When the O atom (of those within 4 Å) whose 1s level changes most at an O vacancy (charge 0) in amorphous indium gallium oxide with an atomic In:Ga ratio of 1:2 is calculated with LAK on r2SCAN geometries (remark: such values missed their lab check; a learned potential made the glass; some sites include a lasting rearrangement of the glass), the ¹⁷O NMR quadrupolar coupling magnitude abs(C_Q), averaged over 9 sites is 4.42 MHz, the minimum absolute nuclear quadrupole coupling constant C_Q of oxygen-17 among 9 sites is 2.51 MHz, the unsigned ¹⁷O QCC (C_Q), max. over 9 sites is 5.63 MHz, the 1σ dispersion in the magnitude of C_Q (e²qQ/h) for ¹⁷O over 9 sites is 1.03 MHz, the site-averaged magnitude of C_Q for ¹⁷O coordinated to 2 In and 1 Ga (3 sites) is 4.49 MHz and the site-averaged magnitude of C_Q for ¹⁷O coordinated to 1 In and 2 Ga (3 sites) is 4.22 MHz.
When MoO2Cl2 on an a-HfO2 slab with a surface density of 6.7 F per nm² (not dissociated, surface concentration 0.84E14 cm-2) is calculated with RPA@PBEsol//r2SCAN+rVV10 (remark: not checked against measurements; one small patch, and a learned potential made the glass; the surface is metastable, as it has a lower form; at best metastable, as a reacted form is lower in r2SCAN+rVV10), the adsorption energy, negative when adsorption is favourable is -1.15 eV.
We ran r2SCAN meta-GGA on an O atom (bonded to 3 In; 3.33 Å from the defect) at an O vacancy holding two H (charge 0; as two H on metals; the missing O was bonded to 2 In, 1 Ga and 1 Zn; nearest metals In at 1.8 Å, Ga at 2.1 Å, Zn at 2.4 Å, In at 2.4 Å and In at 3.4 Å) in non-crystalline In–Ga–Zn oxide with [In]:[Ga]:[Zn] = 2:3:1 (remark: not checked against measurements; a learned potential made the glass; with the core hole its sign may differ) and found that its O 1s BE shift (initial state only) vs. mean O BE of the defect-free film is -0.81 eV and its initial-state chemical shift of the O 1s XPS binding energy from the same atom's defect-free value is -0.07 eV.
We ran r2SCAN+rVV10 on α-cristobalite SiO2(101) (4.9 single silanols nm⁻²) following replacement of 4.9 OH nm⁻² by Cl (1.63 nm² slab cell) and found that its vacuum level offset between the modified and unmodified surfaces (modified minus unmodified), referenced to the bulk-like region of the slab is 0.62 eV.
When the V + As system (two neutral atoms in free space) (lowest unrestricted SCF solution located) is calculated with scalar-relativistic r2SCAN, the spin-squared expectation value ⟨S²⟩ at 1.2 Å is 6.03, the spin-squared expectation value ⟨S²⟩ at 1.3 Å is 6.03, the spin-squared expectation value ⟨S²⟩ at 1.4 Å is 6.04, the spin-squared expectation value ⟨S²⟩ at 1.5 Å is 6.05, the spin-squared expectation value ⟨S²⟩ at 1.6 Å is 2.04 and the spin-squared expectation value ⟨S²⟩ at 1.8 Å is 2.12.
When gaseous InCl3(PMe3)⁺ (doublet, in loosely held pieces, cation of: trichloro(trimethylphosphine)indium) is calculated with ωB97X-D3(BJ), the minimum internuclear distance r_min(In–Cl) is 2.249 Å and the internuclear separation R(In–P) is 4.052 Å.
When (1-ethyl-1,4-cyclohexadiene)(ethylbenzene)ruthenium adsorbed on a full inhibitor layer of butylphosphonic acid (bound by BuPO3H2 → PC4H10O3* + ½ H2; 5.7 per nm²), less one molecule per cell, on Ru (0001), bare (1.57 nm² periodic slab, gas held at 10 Pa) is calculated with transition-state theory on optB88-vdW//r2SCAN+rVV10 (remark: not checked against measurements; the reference layer relaxed to a lower form; with estimated vibrations), the log10(θ) at adsorption-desorption equilibrium for the intact molecule, 250 °C, reactions ignored is -6.4.
We ran r2SCAN-D4//ωB97X-D3(BJ) on gaseous Sn(SiH3)⁻ (triplet, anion of: (silyl)tin) (remark: the singlet is spin-contaminated, so the true gap is probably about twice this) and found that its E(singlet) − E(triplet) is 0.19 eV.
When SiC (polytype 3C, space group F-43m, dopant P, Si-site dopant occupancy 3.12%, concentration 1.5×10²¹ cm⁻³) (periodic dopants in charge state q = 0, undoped lattice parameters from r2SCAN, w/o SOC) is calculated with LAK on r2SCAN geometries (remark: not checked against measurements), the Fermi level relative to the conduction band minimum of the undoped host at the same electron concentration with a jellium background is 0.631 eV.
When an unsupported 6-cation-layer (001) slab cleaved from ferroelectric o-ZrO2 (Pca21) (polar axis c, 1×2 cell, with 2 × (OH⁻ added on the positive face and H⁺ added on the negative face), doped with 1 Al for Zr and 1 interstitial H per 53 Å² cell, dopants in the outermost cation layer at the polarization's negative face) is calculated with r2SCAN+rVV10 (remark: not checked against measurements; sensitive to the arrangement of H), the doping-induced change in the vacuum level difference (positive polar surface minus negative polar surface) is -1.42 eV.
We ran r2SCAN-D4/SMD//B3LYP-D4 with no outer waters and a literature proton hydration energy on the aqueous-phase conversion of [Cd(NO3)(H2O)5]⁺ to [Cd(NO3)(OH)(H2O)4] with release of H⁺ (ligand, in any protonation state: nitrate) (remark: the same calculation in ωB97M-V/SMD missed its lab check; the method's mean absolute error on like measurements is 4.0 log units) and found that its acid dissociation exponent at 25 °C is 12.8.
We ran HSE06-D3(BJ)//r2SCAN+rVV10 with a CCSD(T) cluster correction on the reaction H2O(g) → OH* + H* (dissociative adsorption) at two bonded surface atoms (bare Si and bare Si) on H-terminated Si(110) except at the reaction site (in-plane supercell area 1.25 nm²) (remark: r2SCAN+rVV10 missed its lab check on barriers) and found that its barrier height referenced to the adsorbed state is 0.69 eV, its ETS relative to separated reactants is -0.16 eV and its ΔE‡_rev is 2.66 eV.
When an O atom (neighbours Ga at 1.84 Å (which has 4 O), Ga at 1.88 Å (5 O), Ga at 1.95 Å (3 O); 3.14 Å from the defect) at an O vacancy holding one H (charge -1; as H on metal; the missing O was bonded to 3 Ga; nearest metals Ga at 1.6 Å, Ga at 1.6 Å, Ga at 2.1 Å, Ga at 3.3 Å and Ga at 3.4 Å) in amorphous Ga2O3 is calculated with HSE06 ΔSCF on r2SCAN geometries (remark: not checked against measurements; a learned potential made the glass; metals trap two of the electrons, and in HSE06 such forms are almost never as stable as charge +1; without the cell's charged background, about 0.2 eV higher per unit of positive charge), the ΔBE(O 1s) relative to the O mean in the defect-free film is 0.43 eV.
We ran r2SCAN ΔSCF on the point defect F(i) in 4H-SiC (4H polytype, charge +1, atom: C with 1 F at 1.50 Å and 3 Si at 1.86 to 1.88 Å, 1.5 Å from the defect) (remark: such values missed their lab check) and found that its C 1s binding energy shift with respect to the corresponding site in the pristine bulk is 2.55 eV, its C 1s BE shift referenced to the mean over C sites in the pristine host is 2.58 eV, its C 1s initial-state CLS vs. the equivalent site in defect-free bulk is 2.30 eV and its final-state contribution to the C 1s core-level shift relative to the same site in the perfect crystal is 0.25 eV.
We ran RPBE ΔSCF on r2SCAN+rVV10 geometries on a C atom (in C2H6N; bonded to 3 H and N; one of 2 alike) of reacted Sn(NMe2)4 (split into C6H18N3Sn (on Co and Si) and C2H6N (on Si)) on CoSi2(111) (bare, Si-Co-Si termination) (at a coverage of 0.91/nm²) (remark: its lab check passed, but had no case like this; other products may be lower) and found that its EB(C 1s) (EF = 0, calibrated to one experimental line) is 285.31 eV.
We ran ωB97X-D3(BJ) on gaseous CoCp(C2H4)⁻ (doublet, anion of: (cyclopentadienyl)(ethylene)cobalt) and found that its shortest central atom–ligand distance d(Co–C) is 1.960 Å, its longest Co–C distance from the central atom to a ligand is 2.144 Å and its C2H4-Co-Cp angle is 176 degrees.
When the wet-etch step in which HF in water breaks the Si-Ge bond of the SiGe cluster model SiH(GeH3)2-GeH3 (with 3 extra explicit water molecules and 1 M etchant, via an associative route) is calculated with ωB97M-V/C-PCM//B3LYP-D4 (remark: this method missed its lab check), the G_rel of the reactant complex (RC) at 25 °C, with the infinitely separated reactants set to zero is 42.8 kJ/mol, the relative Gibbs energy of intermediate 1 (adduct, 25 °C, separated reactants = 0) is 101.4 kJ/mol, the ΔG_TS2 (Si-Ge breaking + H transfer, T = 25 °C, relative to the free reactants) is 124.8 kJ/mol, the G(INT2) − G(separated reactants) at 25 °C (bond broken, new group on the center) is 111.6 kJ/mol and the relative Gibbs energy of the post-reaction complex (25 °C, separated reactants as zero) is -22.5 kJ/mol.
When the gas-phase ion-pair formation e⁻ + InMe(Me-amd) → In(Me-amd)⁺ + CH3⁻ + e⁻ (Me-amd: N,N'-dimethylacetamidinato) is calculated with r2SCAN-D4//ωB97X-D3(BJ) (remark: not checked against measurements), the thermodynamic threshold (T = 0 K) is 7.88 eV.
We ran PBEsol on r2SCAN geometries on interstitial C at the coherent twin boundary on (112) in Mo (Im-3m) (remark: not checked against measurements; may not be converged with the cell's size) and found that its defect–fault interaction energy at the energetically preferred fault site, negative if attractive is -1.298 eV.
We ran CCSD(T)//ωB97X-D3(BJ) on gaseous InMe2(CF3) (name: dimethyl(trifluoromethyl)indium) (remark: not checked against measurements) and found that its first vertical ionization energy is 9.90 eV, its adiabatic IP is 8.57 eV, its vertical first electron affinity is 0.16 eV, its electron affinity E(optimized neutral) − E(optimized anion) is 0.97 eV and its negative-ion vertical detachment energy is 1.82 eV.
We ran DFT (PBEsol) on the point defect Ni(Sc) in L12 ScAl3 (remark: not checked against measurements) and found that its Ω_rel is -4.6 Å³, its minimum dE_f/dε over defect orientations for biaxial tensile strain in the (001) plane is 19 meV/%, its largest (most positive or least negative) strain derivative of the formation energy among defect orientations, (001) biaxial tension is 86 meV/%, its strain derivative of the defect formation energy for uniaxial stress along [100] (tensile strain positive), minimum over defect orientations is -20 meV/% and its highest slope of formation energy vs. tensile strain among defect orientations, uniaxial stress along [100] is 35 meV/%.
When an O atom (in O2; bonded to O) of reacted O3 (split into O2 (on Si) and H2NO (with NH2 from the slab, with no bond to the surface)) on β-Si3N4(0001) slab terminated by 6.0 NH2 and 6.0 NH per square nanometer of surface (at a coverage of 0.67/nm²) is calculated with PBEsol ΔSCF on r2SCAN+rVV10 geometries (remark: not checked against measurements; other products may be lower; less sure, as electrons probably drifted into a level that the hole pulls down), the core-level O 1s binding-energy shift (relative to O bonded to 2 O in gaseous O3) is -11.30 eV.
When the gas-phase dissociation In(hfac)⁺ → In + hfac⁺ (rearranged) (hfac: hexafluoroacetylacetonato) is calculated with ωB97M-V//ωB97X-D3(BJ) (remark: not checked against measurements), the ΔE of dissociation at 0 K is 5.32 eV.
We ran DFT (PBEsol) on BaZrO3 perovskite ((001) film at +3% biaxial strain, space group Ima2, pseudocubic axes a ≤ b) (remark: not checked against measurements) and found that its lattice constant a is 4.303 Å, its b-axis lattice constant is 4.303 Å, its cell length c is 4.107 Å, its V/Z is 76.06 Å³ and its mean interoctahedral B–X–B bond angle is 171.0 deg.
We ran rev-vdW-DF2 with spin-orbit coupling on an AbbA CbA-stacked antiparallel heterobilayer of ZrS2 on GaSe (site letters run upward, cations lowercase and anions uppercase, layers constrained to equal in-plane lattice constants) (remark: not checked against measurements) and found that its VB maximum position w.r.t. the vacuum above the slab (at 0.14 of the Γ→K segment) is -5.987 eV, its fraction of the VBM state localized on layer 1 from the bottom is 87 %, its fraction of the VBM state localized on layer 2 from the bottom is 13 %, its conduction band minimum at M relative to the top vacuum level is -5.432 eV, its CBM weight on layer 1 from the bottom is 2 % and its CBM weight on layer 2 from the bottom is 98 %.
When RuAl (CsCl prototype), Σ3 (112)[1-10] symmetric tilt grain boundary, Ru on Al site (one antisite per 0.87 nm² of boundary area) is calculated with RPBE (remark: not checked against measurements), the Rice-Wang change in work of separation per antisite atom, with the antisite atom at its most stable site on either fracture surface (negative = embrittling) is 0.63 eV.
When the point defect Mg(In) in bixbyite In2O3 (Ia-3) (charge 0, spin 1/2, on the In site with 6 O at a mean 2.19 Å, about C2 symmetry, nucleus: In with 6 O at 2.17 to 2.23 Å, 4.74 Å from the atom with the most spin, mean of 2 alike) is calculated with HSE06 hybrid DFT (remark: a lower, rearranged state exists; the isotropic part lacks core polarization), the A_iso(¹¹⁵In) is -9.72 MHz and the anisotropic ¹¹⁵In hyperfine interaction constant b (A∥ = a + 2b) is 0.27 MHz.
We ran rev-vdW-DF2 on TiP2 (Pnma) and found that its volume per atom is 14.2 Å³/atom.
We ran DD-RSH-CAM on a K-for-Ti substitution in anatase (TiO2) (remark: this charge state isn't settled) and found that its dNN(K–O) at q = +3 is 2.47 Å, its off-center displacement of K (charge state +3) is 1.22 Å, its dNN(K–O) at q = +2 is 2.46 Å, its off-center displacement of K (charge state +2) is 1.48 Å, its dNN(K–O) at q = -1 is 2.34 Å and its off-center displacement of K (charge state -1) is 0.96 Å.
When the reaction NH2* → NH* + H* on Al-terminated θ-CuAl2(001) is calculated with rev-vdW-DF2 (remark: not checked against measurements), the energy of reaction with all species adsorbed separately is -0.17 eV.
When the reaction O-H* + Ru(tmm)(CO)3 → O-Ru(CO)3(tmm·H)* (Ru(tmm)(CO)3 = tricarbonyl(trimethylenemethane)ruthenium) at a full inhibitor layer of (dimethylamino)trimethylsilane (bound by SiMe3(NMe2) + H* → SiC3H9* + C2H7N; 2.7 per nm²) on amorphous WO3 with 4.1 OH per nm² (a model of tungsten's native oxide) (1.46 nm² cell) is calculated with r2SCAN+rVV10 (remark: one patch of a glass that a learned potential made), the Bader charge of the reacting O atom at the transition state is -1.02 e, the Bader charge of the reacting H atom at the transition state is 0.10 e, the Bader charge of the reacting Ru atom at the transition state is 0.99 e and the Bader charge of the reacting C atom at the transition state is 0.00 e.
When Pca2₁ ZrO2 with 6.25% Ti on the cation sites (biaxially strained (+2%) (111) film, one Zr30Ti2O64 special quasi-random supercell, monodomain state, direction 1 the long axis and direction 3 the polar axis, with P measured from fluorite) is calculated with DFT-LDA (remark: not checked against measurements), the C11 is 287 GPa, the C22 is 360 GPa, the C33 is 359 GPa, the C23 is 109 GPa, the C13 is 76 GPa and the C12 is 99 GPa.